With anisotropic Eliashberg theory in r²SCAN, we obtain for Y2ON (space group R-3m, rhombohedral) a r2SCAN superconducting critical temperature from the anisotropic Eliashberg equations of 1.1 K.

With anisotropic Eliashberg theory in r²SCAN, we obtain for Heusler LuCu2In (space group Fm-3m) a r2SCAN superconducting critical temperature from the anisotropic Eliashberg equations of 0.0 K.

Calculations on YBeCl (space group P-3m1, trigonal) with anisotropic Eliashberg theory in r²SCAN yield a r2SCAN superconducting critical temperature from the anisotropic Eliashberg equations of 2.4 K.

With anisotropic Eliashberg theory in r²SCAN, we obtain for Rh3H8 (space group Pm-3m, cubic) a r2SCAN superconducting critical temperature from the anisotropic Eliashberg equations of 18.3 K.

Experimentally, CaRh2 (Fd-3m) has a superconducting temperature of 6.4 K (C15). With anisotropic Eliashberg theory in r²SCAN, we obtain for C15 CaRh2 a r2SCAN superconducting critical temperature from the anisotropic Eliashberg equations of 16.7 K.

Experimentally, SnAs (Fm-3m) has a superconducting temperature of 3.5 K (NaCl structure). Calculations on rock-salt tin monoarsenide with anisotropic Eliashberg theory in r²SCAN yield a r2SCAN superconducting critical temperature from the anisotropic Eliashberg equations of 1.7 K.

Calculations on ZrCu2Cd (space group Fm-3m) with anisotropic Eliashberg theory in r²SCAN yield a r2SCAN superconducting critical temperature from the anisotropic Eliashberg equations of 0.0 K.

With anisotropic Eliashberg theory in r²SCAN, we obtain for Li2AgIn (space group F-43m, cubic) a r2SCAN superconducting critical temperature from the anisotropic Eliashberg equations of 0.2 K.